{"compound": "ZnSnSe2", "space_group": "#160", "system": "ultrathin sheet, 3L", "method": "GGA-PBE", "remark": "doubtful: the gap is so narrow that the bands may be crossed or inverted", "calculated band gap [eV]": 0.03}
{"compound": "AlGaN2", "space_group": "#156", "system": "O dopant on a N site (next to 3 Al and 1 Ga), 1 out of 18", "method": "GGA-PBE", "remark": "doubtful: it includes the strain energy of another functional's geometry", "substitution energy [eV]": -0.58}